Computed values

bare Cu2O(111), reaction TiCl4 → TiCl3* + Cl* (dissociative adsorption), 1.24 nm² cell by r2SCAN+rVV10 (remark: other bonds change too) -> TS bond length of the new Ti-O bond 1.80 Å, TS bond length of the new Cl-Cu bond 2.11 Å, TS bond length of the scissile Ti-Cl bond 3.32 Å
bare monoclinic WO3(001), reaction TiCl4 → TiCl3* + Cl* (dissociative adsorption), 1.08 nm² supercell by r2SCAN+rVV10 -> transition-state interatomic distance of the Ti–O bond made in the reaction 1.83 Å, transition-state interatomic distance of the Cl–W bond made in the reaction 2.49 Å, TS bond length of the Ti–Cl bond that is cleaved 3.10 Å, lower bound on the TS imaginary frequency 51 cm⁻¹